atomically adsorbed chlorine on bare β-Ga2O3(010), coverage of 0.73 nm⁻² by r²SCAN+rVV10 (remark: the gap nearly closes, so it's sensitive to the cell and method; the surface is metastable, as it has a lower form) -> net atoms-in-molecules (Bader) charge on the adsorbate -0.57 e, vacuum level shift upon adsorption 0.20 eV, adsorbate magnetic moment, Hirshfeld spin analysis, magnitude 0.00 μB
Mo (Im-3m, cubic), point defect Rh_Mo by GGA-PBEsol (remark: this method missed its lab check) -> formation energy change ΔE_form for a -1.5% hydrostatic change in cell volume -44 meV, formation energy change ΔE_form for a +1.5% hydrostatic change in cell volume 41 meV, ΔEf at -2% biaxial strain in the (110) plane -69 meV, ΔEf at +2% biaxial strain in the (110) plane 50 meV, ΔEf at -1% strain under uniaxial stress along [100] -19 meV, ΔEf at +1% strain under uniaxial stress along [100] 9 meV
Sn-substituted Pca2₁ HfO2, 6.25% of cation sites, mechanically free, single Hf30Sn2O64 SQS, monodomain, long axis as 1, polarization as 3, sign of P taken from the fluorite reference by r²SCAN+rVV10 (remark: not checked against measurements) -> piezoelectric tensor component e33 -1.60 C/m², piezoelectric tensor component e31 -1.98 C/m², piezoelectric tensor component e32 -1.55 C/m², piezoelectric tensor component e15 -0.31 C/m², piezoelectric tensor component e24 0.56 C/m²
zinc-blende InP (F-43m), interstitial P, charge 0, spin 1/2, about Cs symmetry, nucleus: In with 5 P at 2.53 to 2.93 Å, 2.93 Å from the atom with the most spin, mean of 2 alike by r²SCAN on HSE06 geometries (remark: the isotropic part lacks core polarization; in a test radical the isotropic part was over 25% off the all-electron value) -> ¹¹⁵In isotropic hyperfine constant -25.2 MHz, axial hyperfine parameter b for indium-115 (with A∥ = a + 2b) -5.98 MHz
the gas-phase dissociative ionization e⁻ + HfHCl2 → HfCl2⁺ + H + 2 e⁻ by CCSD(T)//ωB97X-D3(BJ) (remark: not checked against measurements) -> thermochemical threshold at 0 K 10.58 eV
stepped H-terminated 4H-SiC(000-1) surface with bilayer-high steps, reaction SiCl2(g) + H* → SiHCl2* (insertion in a surface bond) at a surface Si atom at a step's edge, in-plane supercell area 2.62 nm² by HSE06-D3(BJ)//r²SCAN+rVV10 (remark: not checked against measurements) -> binding energy before reaction (negative if bound) -0.96 eV, ΔE_rxn from the separated reactants to the product -1.90 eV
ZrO2:Ge (6.25 cat%) in the monoclinic P21/c phase, εxx = εyy = 0% referred to the polar phase's (001) plane, this phase's own lowest-energy orientation, one SQS realization, Zr30Ge2O64 by r²SCAN (remark: not checked against measurements) -> ⟨ε^S⟩, static relative permittivity 20.6, clamped static out-of-plane κ for the long axis along the film normal and the 2-fold axis in the film plane 17.5, one third of the trace of the optical dielectric tensor 4.85, lowest principal static dielectric constant at constant strain 17.4, intermediate principal clamped static permittivity ε^S 22.0, highest principal component of the static clamped-strain permittivity 22.5
5-layer stack of GaSe in AbbA BccB CaaC AbbA BccB stacking, stacking listed bottom to top, anions in uppercase by r²SCAN+rVV10 (remark: not checked against measurements) -> interlayer binding energy per interface 15.05 meV/Å^2, electrostatic potential offset between vacuum plateaus (top minus bottom) -70.7 mV, perpendicular 2D polarization P⊥ (positive from bottom to top) -0.626 pC/m